Calculated properties

## Hf3SiC2 (P63/mmc)
DFT-r2SCAN results
volume: 14.5 Å³/atom

## orthorhombic NbHfB4 (Immm), (112) surface
r2SCAN+rVV10 results
surface energy: 2.69 J/m2